Computed values

Calculations on an In atom (with a share of the trapped electrons; neighbours O at 2.11, 2.13 and 2.21 Å; nearest metal In at 2.93 Å; 2.74 Å from the defect) at interstitial H (charge -1; as a hydroxyl; nearest metals Ga at 2.5 Å, Ga at 2.6 Å, In at 2.7 Å, In at 2.7 Å and In at 2.8 Å) in amorphous mixed oxide of indium, gallium and zinc in the atomic proportions 2:1:1 with r2SCAN ΔSCF (remark: not checked against measurements; a learned potential made the glass; metals trap two of the electrons, and in HSE06 such forms are almost never as stable as charge +1; includes a lasting rearrangement of the glass; without the cell's charged background, about 0.2 eV higher per unit of positive charge) yield a core-level In 3d binding-energy shift (relative to its element's mean in the defect-free film) of -0.14 eV.
Calculations on an In atom (neighbours O at 2.05, 2.10, 2.12, 2.15 and 2.25 Å; nearest metal Ga at 3.02 Å; 2.12 Å from the defect) at an O vacancy (charge +2; the missing O was bonded to 1 In, 1 Ga and 2 Zn; nearest metals Ga at 1.9 Å, In at 2.1 Å, Zn at 2.5 Å, Zn at 2.5 Å and In at 3.7 Å) in amorphous phase of InGaZnO₄ (3 K/ps quench) with LAK ΔSCF on r2SCAN geometries (remark: not checked against measurements; a learned potential made the glass; without the cell's charged background, about 0.2 eV higher per unit of positive charge) yield a core-level In 3d binding-energy shift (relative to its element's mean in the defect-free film) of 0.25 eV.
With LAK ΔSCF on r2SCAN geometries, we obtain for an In atom (with a share of the trapped electrons; neighbours O at 2.11, 2.14, 2.15, 2.31 and 2.51 Å; nearest metal In at 2.92 Å; 2.91 Å from the defect) at interstitial H (charge -1; as a hydroxyl; nearest metals Ga at 2.4 Å, Zn at 2.6 Å, In at 2.8 Å, In at 2.9 Å and Ga at 3.2 Å) in amorphous mixed oxide of indium, gallium and zinc in the atomic proportions 1:4:1 (remark: not checked against measurements; a learned potential made the glass; metals trap two of the electrons, and in HSE06 such forms are almost never as stable as charge +1; without the cell's charged background, about 0.2 eV higher per unit of positive charge) a core-level In 3d binding-energy shift (relative to its element's mean in the defect-free film) of -0.63 eV.
Calculations on an In atom (neighbours O at 2.02, 2.06 and 2.06 Å; H at 1.79 Å; nearest metal Ga at 3.16 Å; 1.79 Å from the defect) at an O vacancy holding two H (charge 0; as two H on metals; the missing O was bonded to 1 In, 1 Ga and 2 Zn; nearest metals In at 1.9 Å, Zn at 2.4 Å, Zn at 2.4 Å, Ga at 2.7 Å and Zn at 3.4 Å) in amorphous mixed oxide of indium, gallium and zinc in the atomic proportions 1:1:2 with HSE06 ΔSCF on r2SCAN geometries (remark: not checked against measurements; a learned potential made the glass; includes a lasting rearrangement of the glass) yield a core-level In 3d binding-energy shift (relative to its element's mean in the defect-free film) of 0.67 eV.
Calculations on an In atom (neighbours O at 2.08, 2.09, 2.14, 2.18 and 2.20 Å; nearest metal In at 3.16 Å; 2.32 Å from the defect) at an O vacancy (charge +2; the missing O was bonded to 4 In; nearest metals In at 2.3 Å, In at 2.5 Å, In at 2.5 Å, In at 2.6 Å and In at 3.1 Å) in amorphous In₂O₃ (a-In₂O₃) with r2SCAN ΔSCF (remark: not checked against measurements; a learned potential made the glass; without the cell's charged background, about 0.2 eV higher per unit of positive charge) yield a core-level In 3d binding-energy shift (relative to its element's mean in the defect-free film) of 0.23 eV.
With LAK ΔSCF on r2SCAN geometries, we obtain for an In atom (with a share of the trapped electrons; neighbours O at 2.13, 2.23, 2.32 and 2.64 Å; nearest metal In at 2.88 Å; 2.04 Å from the defect) at an O vacancy holding one H (charge -1; as H on metal; the missing O was bonded to 4 In; nearest metals In at 2.0 Å, In at 2.1 Å, In at 2.2 Å, In at 2.8 Å and Ga at 3.3 Å) in amorphous In-Ga oxide (In:Ga = 1:2) (remark: not checked against measurements; a learned potential made the glass; metals trap two of the electrons, and in HSE06 such forms are almost never as stable as charge +1; without the cell's charged background, about 0.2 eV higher per unit of positive charge) a core-level In 3d binding-energy shift (relative to its element's mean in the defect-free film) of -0.02 eV.
With r2SCAN ΔSCF, we obtain for an In atom (with a share of the trapped electrons; neighbours O at 2.14, 2.16, 2.21 and 2.36 Å; nearest metal In at 2.69 Å; 2.25 Å from the defect) at an O vacancy holding one H (charge -1; as H on metal; the missing O was bonded to 3 In; nearest metals In at 2.1 Å, In at 2.2 Å, In at 2.3 Å, In at 2.6 Å and In at 3.6 Å) in amorphous mixed oxide of indium, gallium and zinc in the atomic proportions 10:1:1 (remark: not checked against measurements; a learned potential made the glass; it may ionize in a larger cell; metals trap two of the electrons, and in HSE06 such forms are almost never as stable as charge +1; without the cell's charged background, about 0.2 eV higher per unit of positive charge) a core-level In 3d binding-energy shift (relative to its element's mean in the defect-free film) of -0.38 eV.
With LAK ΔSCF on r2SCAN geometries, we obtain for an In atom (neighbours O at 2.09, 2.10, 2.13 and 2.25 Å; H at 1.87 Å; nearest metal Ga at 2.99 Å; 1.87 Å from the defect) at an O vacancy holding two H (charge +2; as one H on metal and a hydroxyl; the missing O was bonded to 3 In and 1 Zn; nearest metals In at 2.1 Å, In at 2.1 Å, In at 2.6 Å, Zn at 2.7 Å and In at 3.6 Å) in amorphous mixed oxide of indium, gallium and zinc in the atomic proportions 5:1:3 (remark: not checked against measurements; a learned potential made the glass; includes a lasting rearrangement of the glass; without the cell's charged background, about 0.2 eV higher per unit of positive charge) a core-level In 3d binding-energy shift (relative to its element's mean in the defect-free film) of 0.32 eV.
Calculations on an In atom (neighbours O at 2.06, 2.17, 2.22 and 2.34 Å; H at 1.93 and 1.94 Å; nearest metal In at 2.88 Å; 1.93 Å from the defect) at an O vacancy holding two H (charge 0; as two H on metals; the missing O was bonded to 2 In and 2 Zn; nearest metals In at 2.2 Å, In at 2.2 Å, Zn at 2.6 Å, Zn at 3.1 Å and In at 3.7 Å) in amorphous mixed oxide of indium, gallium and zinc in the atomic proportions 2:1:2 with LAK ΔSCF on r2SCAN geometries (remark: not checked against measurements; a learned potential made the glass) yield a core-level In 3d binding-energy shift (relative to its element's mean in the defect-free film) of -0.39 eV.
With r2SCAN ΔSCF, we obtain for an In atom (with a share of the trapped electrons; neighbours O at 2.12, 2.17, 2.33, 2.38 and 2.53 Å; nearest metal Zn at 2.70 Å; 2.52 Å from the defect) at interstitial H (charge -1; as a hydroxyl; nearest metals Ga at 2.3 Å, Ga at 2.4 Å, Ga at 2.5 Å, In at 2.5 Å and In at 2.8 Å) in amorphous mixed oxide of indium, gallium and zinc in the atomic proportions 2:3:1 (remark: not checked against measurements; a learned potential made the glass; it may ionize in a larger cell; metals trap two of the electrons, and in HSE06 such forms are almost never as stable as charge +1; without the cell's charged background, about 0.2 eV higher per unit of positive charge) a core-level In 3d binding-energy shift (relative to its element's mean in the defect-free film) of -1.16 eV.
With r2SCAN ΔSCF, we obtain for an In atom (neighbours O at 2.05, 2.14, 2.15, 2.19 and 2.19 Å; nearest metal Ga at 3.11 Å) in amorphous ternary oxide containing indium and gallium in a mole ratio of 3 to 1 (undefected host, quenched structure no. 3) (remark: not checked against measurements; a learned potential made the glass) a core-level In 3d binding-energy shift (relative to its element's mean in the defect-free film) of 0.35 eV.
Calculations on an In atom (bonded to 5 O at 2.05 to 2.26 Å; 2.8 Å from the defect's centre; 2.4 Å into the amorphous In2O3 from the interface) at an O vacancy with added NH (charge +4; 1.3 Å into the amorphous In2O3 from the interface) in a stack of bilayer of a-HfO₂ on top of a-In₂O₃ with PBEsol ΔSCF on HSE06 geometries (remark: atoms' shifts narrowly missed their lab check; one small model of the interface; includes a wider rearrangement of the stack; atoms move off their sites; the passivant doesn't stay bonded at the defect) yield a core-level In 3d binding-energy shift (relative to the mean line inside the amorphous In2O3 without the defect) of 0.42 eV, an initial-state part of the In 3d shift (relative to the mean line inside the amorphous In2O3 without the defect) of 0.50 eV and a final-state (screening) part of the In 3d shift (relative to the mean line inside the amorphous In2O3 without the defect) of -0.08 eV.